Pbcn GeO2 (110) slab model (α-PbO2 prototype, 4 cation layers, no substrate), indices for (a, b, c) = (4.3, 5.3, 4.8) Å, 2 H2O(ads) per 33 Å² on each side | one-shot HSE06 on r2SCAN+rVV10 orbitals and geometries (remark: the same calculation in r2SCAN+rVV10 missed its lab check) | surface energy γ (mean of both faces, relative to the crystal and free H2O at 0 K): -0.37 J/m2 | adsorption energy per H2O relative to the bare film (negative if favorable): -1.698 eV
substrate-free Hf0.5Zr0.5O2 film 8 cation layers thick, cut parallel to the (100) plane of the tetragonal P42/nmc crystal, layered order with alternate Hf and Zr planes, 3.6 × 3.6 × 5.2 Å reference cell for indices, 1×2 in-plane repeat, no surface passivation | r2SCAN+rVV10 (remark: not checked against measurements; it may have no barrier to the lower form; only metastable) | surface energy γ (mean of both faces): 1.86 J/m2 | ΔE_tot w.r.t. the bulk P21/c phase: 631.8 meV per cation | energy relative to the most stable structure found for this film: 73 meV per cation | abs. face-to-face vacuum-level offset: 0.38 eV
Co (No. 225), (335) facet, off-cut from (111), not reconstructed | GGA-PBEsol (remark: not checked against measurements) | surface energy γ: 2.81 J/m2 [observed: Co (Fm-3m): mean surface energy = 1.95 J/m² (solid-vapour, near melting point)]
substrate-free HfO2 film with a thickness of 4 cation layers, cut parallel to the (010) plane of the polar Pca21 crystal, polar along c, each face carrying 2 × 2 F in place of 2 O per 26 Å² | HSE06 on r2SCAN+rVV10 geometries (remark: not checked against measurements; it may have no barrier to the lower form; only metastable) | surface energy γ (mean of both faces, relative to the crystal and free HF and H2O at 0 K): -0.93 J/m2 | excess energy over the bulk monoclinic (P21/c) polymorph and free HF and H2O molecules at 0 K: -309.3 meV per cation